DFT results

At the RPBE level, tetragonal MoO₁₂Re₃ (No. 123) (keeping the W₃MoO₁₂ lattice) (remark: doubtful) shows an electronic density of states near the Fermi level (within about 0.4 eV) of 0.212 states/eV per atom.
At the r2SCAN meta-GGA level, trigonal CGeSi₂ (No. 156) (uniaxially strained by -2.25% along [0001], zero transverse strain) shows an electronic density of states near the Fermi level (within about 0.4 eV) of 0.121 states/eV per atom, an elastic strain energy of 7.890 meV per atom and a uniaxial stress (+ tensile, − compressive) of -7.614 GPa.
At the DFT (PBE) level, monoclinic Cr₇MoN₈ (No. 8) (+0.75% equibiaxial strain in (001)) (remark: doubtful) shows an electronic density of states near the Fermi level (within about 0.4 eV) of 0.621 states/eV per atom, an elastic strain energy of 1.398 meV per atom and an average in-plane stress (tensile positive) of 3.608 GPa.
At the r2SCAN meta-GGA level, trigonal Mo₂N₃Ta (No. 164) (+1.5% equibiaxial strain in (101̄0)) shows an electronic density of states near the Fermi level (within about 0.4 eV) of 0.415 states/eV per atom.